Computed values

crystal; system; functional; remark; energy of reactive adsorption from the gas phase, negative for exothermic adsorption [eV]
MeSO3H adsorbed on Si(100)-(2×1), with one OH and one H on each dimer, and every OH on the same side of the row; coverage 0.85 per nm², reacted: split into CH4SO2 (unbound) and O (on Si), 1 S-O bond opened; rev-vdW-DF2//r²SCAN+rVV10; "not checked against measurements; other products may be lower"; -2.45